Calculated properties

## PtGa2V2Te7 (R3m)
r²SCAN+D4 results
modulus of rigidity (G): 19 GPa
Young modulus: 49 GPa

## Ni4Be2GeSi (P4/mmm)
DFT (r2SCAN) results
modulus of rigidity (G): 56 GPa
Young modulus: 155 GPa